Computed values

Calculations on a surface Sn atom (bonded to 5 O, and to Cl of the adsorbate; 1.3 Å below the adsorbate-free surface's top heavy atom) beside reacted SiMe3Cl (split into C3H9Si (on O) and Cl (on Sn)) on bare rutile SnO2(110) (coverage 0.78 per nm²) with r2SCAN ΔSCF on r2SCAN+rVV10 geometries (remark: its lab check passed, but had no case like this; its calibration, in a metal, may not carry over; other products may be lower; less sure, as electrons probably drifted into a level that the hole pulls down) yield a binding energy Eb of the tin 3d5/2 level with respect to the vacuum level of the surface without adsorbates (calibrated to one measured line) of 493.21 eV.